formula, space group, theory, remark, result, experiment
SnO₂, "Pmn2₁, #31", HSE06 hybrid DFT, -, theoretical smallest direct gap 2.673 eV, "SnO2 (rutile, P42/mnm): band gap = 3.7 eV (0 K)"
CuAuV₂O₆, "R3, #146", BLYP, doubtful, hole mass (harmonic mean over directions) 2.288 m_e, -